Computed values

According to vdW-DF3-opt1, a (100) slab of magnesium acetylide (#136) (film thickness 15.7 Å) (remark: doubtful: it includes the strain energy of another functional's geometry) has a surface energy σ of 1.3 J/m^2.
According to HSE06 hybrid DFT, a (110) slab of CdPb₄S₅ (#79) (film thickness 19.4 Å) has a calculated band gap of 1.8 eV.
At the SevenNet-l3i5 (machine-learned potential) level, Bi₂O₆SrTi (#146) shows a stiffness matrix element C44 of 22.12 GPa and a Voigt-Reuss-Hill Poisson ratio ν_VRH of 0.368.
According to TM, a (112̄0) slab of Al₂In₂N₃P (#156) (film thickness 8.5 Å) (remark: doubtful: it includes the strain energy of another functional's geometry) has a surface energy σ of 0.5 J/m^2.
At the DFT (PBEsol) level, a neutral La-on-Cu antisite in LaCuO3 (R-3c) (40-atom cell, from the pure elements) shows a formation energy E_f of -3.0 eV.
According to r2SCAN meta-GGA, Cd2TaNbO7 (Cm) has an enthalpy of formation of -2.4 eV per atom.
At the optPBE-vdW level, Au₃Y (#59) shows an enthalpy of formation of -0.8 eV per atom.
According to HSE06 hybrid DFT, Hf replacing Ta in Ge₆Nb₂Ta (#21) (substituted fraction x = 1/4) has a density of states within about 0.4 eV of the Fermi energy of 0.272 states/eV per atom.
According to r2SCAN+D3(BJ)-ATM, a (101) slab of PdRhTi₄ (#123) (film thickness 11.6 Å) has a surface energy σ of 2.5 J/m^2.
According to DFT (PBEsol), a neutral S vacancy (site 5 of 6) in a sheet of AsS₆Sb₃ (40-atom simulation cell) has a geometric thickness (center to center of the outermost atoms) of 5.301 Å, a mean outward relaxation of the nearest neighbours around the defect of -0.241 Å and a maximum host-atom displacement Δr_max of 0.247 Å.
At the PET-OMAD-S (machine-learned potential) level, the (010) surface of Ta3W2Mo (Cmmm) (20.3 Å film) shows a surface energy σ of 3.0 J/m^2.
At the r2SCAN meta-GGA level, Ba₂InTe₄ (#11) shows an enthalpy of formation of -1.4 eV per atom.